Zr6CuO (P-1)
functional: r2SCAN+rVV10
shear modulus: 55 GPa
Young's modulus: 143 GPa

trigonal Ta<sub>4</sub>Ca<sub>5</sub>O<sub>15</sub> (No. 165)
functional: r2SCAN
shear modulus: 73 GPa
Young's modulus: 190 GPa

PtSbI (Pmmn)
functional: r2SCAN+rVV10
shear modulus: 19 GPa
Young's modulus: 47 GPa

vacancy-ordered double perovskite SnRb<sub>2</sub>Br<sub>6</sub>
functional: r2SCAN
shear modulus: 7 GPa
Young's modulus: 18 GPa